Computed values

the reaction MoCl5(g) + 5/2 CH3OH(g) → Mo(s) + 5/2 HCHO(g) + 5 HCl(g); optB88-vdW//rev-vdW-DF2 (remark: this method missed its lab check, putting depositions too far uphill); electronic reaction energy ΔEr: 3.81 eV; ΔG at 200 °C with each gas at 1 bar: 0.66 eV; ΔG at 300 °C with each gas at 1 bar: 0.14 eV; ΔG at 400 °C with each gas at 1 bar: -0.38 eV
reaction Ru(cymene)(tmm)(g) + 28/3 HCHO(g) → Ru(s) + 7 C2H2(g) + 28/3 CO(g) + 37/3 H2(g), cymene: p-cymene, tmm: trimethylenemethane; r²SCAN+rVV10//rev-vdW-DF2 (remark: this method missed its lab check, putting depositions too far uphill); electronic reaction energy ΔEr: 22.59 eV; ΔG at 200 °C with each gas at 1 bar: 7.47 eV; ΔG at 300 °C with each gas at 1 bar: 4.91 eV; ΔG at 400 °C with each gas at 1 bar: 2.33 eV
reaction Rh(EtCp)(chd)(g) + 39/4 O2(g) → Rh(s) + C6H6(g) + 7 CO2(g) + 11/2 H2O(g), chd: 1,3-cyclohexadiene; RPBE//rev-vdW-DF2 (remark: this method missed its lab check, putting depositions too far uphill); electronic reaction energy ΔEr: -40.36 eV; ΔG at 200 °C with each gas at 1 bar: -41.91 eV; ΔG at 300 °C with each gas at 1 bar: -42.27 eV; ΔG at 400 °C with each gas at 1 bar: -42.64 eV